Simulation summary

Task: estimate the PBE result for Ti_Zr in C16 NiZr2 (site fraction 1/16).
Answer: density of electronic states g(E) within roughly 0.4 eV on either side of the Fermi level 1.199 states/eV per atom

Task: estimate the PBEsol result for a film with its surfaces parallel to the (111) planes of In2Pt (about 15 Å thick, with gallium in place of the outermost indium).
Answer: average nearest-neighbor distance 2.710 Å, thickness between the outermost atoms 11.88 Å and nearest-neighbor distance between a substituted site and the rest of the film 2.642 Å